DFT results

SOGGA gives FeCo$_{2}$Pt$_{3}$Ni$_{2}$ in P4mm (remark: doubtful: it includes the strain energy of another functional's geometry) an enthalpy of formation of -0.03 eV atom⁻¹.

GAM gives nickel on the copper site (Ni$_\text{Cu}$) in CuAlSnSe$_{4}$ in Imma (1 in 4) (remark: doubtful: the moment doesn't fit the electron count, so bands are partly filled on this k-mesh) a net magnetic moment of the simulation cell (spin only) of 1.11 Bohr magnetons and a largest local magnetic moment (spin contribution) of 0.798 Bohr magnetons.

DFT (r2SCAN) predicts that the neutral scandium vacancy (V$_\text{Sc}$) in Sc$_{3}$IrO$_{6}$ in R$\bar{3}$ (40-atom cell) has a largest local magnetic moment (spin contribution) of 0.503 Bohr magnetons.

SG4 gives a neutral antimony-on-tellurium antisite (Sb$_\text{Te}$) (site 2 of 3) in La$_{2}$SbTe$_{3}$ in P4/nmm (24-atom cell) an electronic DOS in a window of about ±0.4 eV centered on the Fermi energy of 0.329 states/eV per atom.

DFT-PBEsol gives Cu substituting for Ni (site 2 of 3) in Co2Pt2Ni3 in R3m (8.33% Cu) a length of lattice vector a of 2.602 Å, a unit-cell edge length c of 43.31 Å, a mean distance between the dopant and its 12 nearest neighbours of 2.580 Å and a relative change in mean atomic volume of 0.233 %.

WC gives phosphorus on the tellurium site (P$_\text{Te}$) (site 2 of 5) in La$_{4}$SbTe$_{7}$ in P$\bar{4}$m2 (1 in 14) an electronic DOS in a window of about ±0.4 eV centered on the Fermi energy of 0.223 states/eV per atom.

DFT (r2SCAN) gives Ti4SnTe8 in R-3m a length of lattice vector a of 7.695 Å and a unit-cell edge length c of 22.86 Å.

EAM (force field) predicts that Co$_{10}$Ni$_{3}$Pt$_{3}$ in Imm2 has a transverse elastic wave velocity in the polycrystal of 2.185 km s⁻¹ and a Debye temperature from elastic constants of 323.5 K.

HISS predicts that a neutral Y vacancy (site 2 of 2) in Y6As5S in C2/m (36-atom cell) has an electronic DOS in a window of about ±0.4 eV centered on the Fermi energy of 0.059 states/eV per atom.

DFT (r2SCAN) gives a neutral native calcium interstitial (Ca$_\text{i}$) in Ca$_{6}$As$_{3}$O$_{2}$ in I4/mmm (33-atom cell) a largest displacement magnitude among host-lattice atoms of 0.491 Å.

DFT (r2SCAN) predicts that S substituting for Se (site 1 of 8) in a sheet of Hf3Ti2Se8Te2 (1 in 16) has a calculated HOMO-LUMO gap of 0.000 eV.

DFT (r2SCAN) predicts that a two-dimensional structure of Ga$_{2}$TeSe has a valence band maximum below the vacuum level of 5.70 eV.